Calculated properties

tetragonal Zr₅CN₄ (I4/m) by r2SCAN -> B_0 256 GPa
rhombohedral cesium scandium thorium selenide (Cs₃Sc₈Th₃Se₁₆) (R3̄m) by PBEsol -> B_0 51 GPa
AcNbO4 (I41/a) by r2SCAN+rVV10 -> B_0 113 GPa
orthorhombic nickel rhodium oxide (Ni₂RhO₄) (Imma) by r2SCAN -> B_0 200 GPa
cubic lutetium scandium carbide (LuScC) (F4̄3m) by r2SCAN -> B_0 84 GPa
trigonal Al₂GeSiTe₂ (P3̄m1) by r2SCAN+D4 -> B_0 30 GPa
monoclinic rhodium tin arsenide (Rh₂SnAs) (P2₁) by r2SCAN+rVV10 -> B_0 79 GPa
Ni3CrO4(SeO4)2 (P-1) by r2SCAN+rVV10 -> B_0 92 GPa